Computed values

Q: What does PBE0 give for LuSeO₃F (space group No. 2) (-1.5% equibiaxial strain in (001))?
A: The computed Eg^dir is 6.729 eV.

Task: estimate the HSE result for CuAu-ordered CuInS₂ (space group No. 115) (under uniaxial strain of -0.5% in the [110] direction).
Answer: computed Eg^dir 1.248 eV, median energy of optical transitions 6.465 eV, ΔE vs. the undeformed cell 0.126 meV per atom and axial stress under uniaxial loading (tensile positive) -0.160 GPa
Measurements on unstrained CuInS2 (chalcopyrite, I-42d) find a band gap of 1.53 eV.

Q: What does DD-r2SCANH give for NaCuSe (space group Cmme) (+2% biaxial strain in the (001) plane)?
A: The computed Eg^dir is 3.907 eV and the median energy of optical transitions is 6.558 eV.

Task: estimate the r2SCANh result for MgHg2Te3 (space group Cmc21).
Answer: computed Eg^dir 1.184 eV

Q: What does vdW-DF give for AsCl₃ (space group No. 148)?
A: The computed Eg^dir is 3.288 eV.

Q: What does evGW0@r2SCAN give for MgZn₄SSe₄ (space group No. 119) (constrained to the CdZn₄SSe₄ lattice)?
A: The computed Eg^dir is 2.913 eV.

Task: estimate the DD-r2SCANH result for Li₂Si₃O₇ (space group No. 57).
Answer: computed Eg^dir 9.902 eV

Task: estimate the GGA-PBEsol result for ordered Hf₀.₁₂₅Ti₀.₈₇₅O₂ (space group No. 1).
Answer: computed Eg^dir 2.409 eV

Task: estimate the HSE result for Au2Al2SeTe3 (space group C2).
Answer: computed Eg^dir 1.150 eV

Task: estimate the HSE06+D3 result for Kr (space group Fm-3m).
Answer: computed Eg^dir 8.651 eV and E − E_hcp 0.05 meV per atom
In the lab, Kr (solid, Fm-3m) shows a band gap of 11.7 eV (from Wannier series limit, n=2 and 3 lines, optical exciton series).

Q: What does HSE give for MgZn₃Cd₂S₂Se₄ (space group No. 8)?
A: The computed Eg^dir is 2.184 eV.

Task: estimate the B3LYP result for Ba₄C₂N₄Br₂ICl (space group No. 1).
Answer: computed Eg^dir 5.352 eV

Task: estimate the TASK result for CaAlNO (space group No. 29).
Answer: computed Eg^dir 4.334 eV

Task: estimate the evGW0@PBEsol result for CGa₄Cl₆O (space group No. 160) (pressure: 1 GPa).
Answer: computed Eg^dir 4.813 eV

Q: What does HSEsol give for Ga3Al5PAs7 (space group Pm)?
A: The computed Eg^dir is 1.844 eV.

Task: estimate the GW (G₀W₀@HSE06) result for MgBeZn₄S₆ (space group No. 8) (under uniaxial strain of +2% in the [100] direction).
Answer: computed Eg^dir 4.428 eV

Q: What does HSEsol give for C₁₆H₁₄IN₃S₂ (space group No. 1)?
A: The computed Eg^dir is 3.781 eV.

Task: estimate the HSE result for In₂TiBr₂I₄ (space group No. 12) (constrained to the In₂ZrBr₂I₄ lattice).
Answer: computed Eg^dir 1.766 eV

Task: estimate the B1WC result for Cu₄P₃S₄ (space group No. 2) (-1.6% equibiaxial strain in (001)).
Answer: computed Eg^dir 2.274 eV

Task: estimate the HSE06+D3(BJ) result for Hf₄ZrTiS₂Se₁₀ (space group No. 1) (+3% biaxial (001) strain at constant perpendicular cell length).
Answer: computed Eg^dir 1.209 eV

Q: What does HSE give for PbSrTi₂O₆ (space group No. 123) (pressure: 4 GPa)?
A: The computed Eg^dir is 3.383 eV.

Task: estimate the r²SCAN result for Al3Ga5C6 (space group Pm).
Answer: computed Eg^dir 1.357 eV

Q: What does HSE06@PBE give for Ag₂MgC₂O₆ (space group No. 148)?
A: The computed Eg^dir is 3.512 eV.

Task: estimate the r2SCAN+D4 result for C₂H₆Hg₂O₆S₂ (space group No. 15) (pressure: 4.5 GPa).
Answer: computed Eg^dir 3.440 eV